Simulation summary

Compound	Space group	System	Theory	Remark	Result
GdFe2Si2	I4/mmm, #139	lattice fixed to that of LaFe2Si2	r²SCAN	-	DOS within ~0.2 eV of E_F 0.409 states/eV per atom; spin polarization near E_F -15.03 %; highest spin moment of any atom 7.059 μ_B
Cd3Ag	Cmmm	-	PET-OMat-S (machine-learned potential)	-	average volume per atom 20.9 Å3/atom
TiSi2O6	P-31m	-	r²SCAN	-	theoretical density 4.287 g cm⁻³; mean nearest-neighbour distance 1.797 angstrom; a-axis length 4.579 angstrom; lattice parameter c 4.266 angstrom; average Si-site bond length (6 nearest neighbors) 1.774 angstrom
ScSnIO6	P312	+1.2% biaxial strain in the (0001) plane	HSE06	-	calculated band gap E_g 2.15 eV
Al5As2P3	R3m	+1.5% biaxial strain in the (0001) plane, other dimensions held	r²SCAN	-	calculated minimum direct band gap 2.539 eV
HfTiAsP	P63mc	-	HSE06	doubtful: it includes the strain energy of another functional's geometry	formation energy from the elements -1.29 eV atom⁻¹
MgCu4Tl	F-43m	-	WC	-	DOS within ~0.2 eV of E_F 0.434 states/eV per atom; elastic stiffness c12 90.98 GPa
MgHg4S3Te2	R3m, #160	-	r²SCAN	without LO-TO splitting	highest optical phonon frequency at Γ 282 cm^-1
K3VO4	I-42m, #121	-	r²SCAN	-	lowest optical phonon frequency at Γ (imaginary shown as negative) 57.32 cm^-1; ε_∞ (isotropic average) 2.480; static refractive index n(0) averaged over directions 1.575; optical birefringence (extraordinary minus ordinary) 0.000
CsRbK2I4	P2/m, #10	at p = 1 GPa	PBEsol	-	average volume per atom 44.1 Å3/atom
Y2SbTe	R3m, #160	-	rSCAN	-	DOS within ~0.2 eV of E_F 0.604 states/eV per atom; average v_F 3.526 10⁵ m/s
Lu3GaN	Pm-3m, #221	-	SevenNet-0 (machine-learned potential)	-	formation energy from the elements -1.08 eV atom⁻¹